Computed values

compound & symmetry & theory & mean surface energy γ of the equilibrium morphology, with slab geometries optimised by an ML potential alone [J m⁻²] & area fraction of the dominant facet family in the Wulff shape (slabs relaxed by MLIP only) [%] & flatness of the equilibrium crystal shape from slabs relaxed only with a machine-learned interatomic potential & elongation ratio of the Wulff construction (ML-potential-relaxed slabs, no DFT relaxation) & ECS sphericity from surface slabs optimised with an ML potential alone \\
\hline
LaFeO4 & I41/amd & PET-OMat, on slabs that it relaxed and DFT didn't & 0.29 & 92 & 1 & 1.63 & 0.88 \\